DFT results

At the r2SCAN level, a Ga atom (bonded to 4 O; 2.48 Å from the defect) at interstitial H (charge -1; as a hydroxyl; nearest metals Ga at 2.5 Å, Ga at 2.7 Å, In at 2.7 Å, Zn at 2.7 Å and Ga at 2.8 Å) in amorphous-phase InGaZnO4 (remark: such values missed their lab check; a learned potential made the glass; it may ionize in a larger cell; metals trap two of the electrons, and in HSE06 such forms are almost never as stable as charge +1; includes a lasting rearrangement of the glass) shows a NQCC C_Q for Ga-71 of 18.3 MHz and an asymmetry parameter η of the electric field gradient tensor of 0.78.

According to r2SCAN, a Ga atom (bonded to 5 O; 3.77 Å from the defect) at an O vacancy holding one H (charge -1; as H on metal; the missing O was bonded to 3 Ga; nearest metals Ga at 1.3 Å, Ga at 1.8 Å, Ga at 2.5 Å, Ga at 3.0 Å and Ga at 3.1 Å) in amorphous-phase Ga2O3 (remark: such values missed their lab check; a learned potential made the glass; metals trap two of the electrons, and in HSE06 such forms are almost never as stable as charge +1) has a NQCC C_Q for Ga-71 of -14.9 MHz and an asymmetry parameter η of the electric field gradient tensor of 0.78.